DFT results

Zr5N2 in P-1, Hf substituting for Zr (site 2 of 3), 1 in 20 by DFT-PBEsol -> electronic DOS in a window of about ±0.4 eV centered on the Fermi energy 0.700 states/eV per atom
CsCo2Se2 in I4/mmm, no. 139 by WC -> electronic DOS in a window of about ±0.4 eV centered on the Fermi energy 0.930 states/eV per atom
rock-salt hafnium(IV) carbide in Fm-3m, no. 225, platinum substituting for hafnium (PtHf), 1 of 16 replaced by optPBE-vdW -> electronic DOS in a window of about ±0.4 eV centered on the Fermi energy 0.145 states/eV per atom
AgCu2O4 in C2/c, no. 15 by DFT-PBEsol -> electronic DOS in a window of about ±0.4 eV centered on the Fermi energy 0.427 states/eV per atom